First-principles data

With optB88-vdW on rev-vdW-DF2 geometries, we obtain for an ordered monolayer of the sulfonic acid C6H6O3S (R-SO3H → RSO3* + H*, R = phenyl, H* on a surface anion) on uncovered (110) surface of SnO2 with the rutile structure (coverage 2.33 molecules nm⁻², 1 per surface cell) (remark: this kind of calculation missed its lab check; sensitive to the slab's thickness; such changes were mostly too negative) a change in work function on coating (the step in the vacuum level, with no band bending) of -1.42 eV.

With rev-vdW-DF2, we obtain for an ordered monolayer of the amine C10H6F17N (R-NH2 → RNH2*, R = 1H,1H,2H,2H-perfluorodecyl) on Re(0001) (clean surface) (coverage 3.81 molecules nm⁻², 1 per surface cell) (remark: this kind of calculation missed its lab check; such changes were mostly too negative) a change in work function on coating of -1.46 eV.

Calculations on an ordered monolayer of the phosphonic acid C11H23O3P (R-PO(OH)2 → RPO3H* + ½ H2, R = undec-10-enyl) on pristine RuAl(110) (coverage 3.19 molecules nm⁻², 2 per surface cell) with BEEF-vdW on rev-vdW-DF2 geometries (remark: this kind of calculation missed its lab check; r2SCAN+rVV10's magnetism here may be an artefact; such changes were mostly too negative) yield a change in work function on coating of -1.13 eV.

With BEEF-vdW on rev-vdW-DF2 geometries, we obtain for an ordered monolayer of the thiol C2H6S (R-SH → RS* + H*, R = ethyl, H* on a surface anion) on pristine AlN(10-10) (coverage 4.32 molecules nm⁻², 2 per surface cell) (remark: this kind of calculation missed its lab check; such changes were mostly too negative) a change in work function on coating (the step in the vacuum level, with no band bending) of -0.38 eV.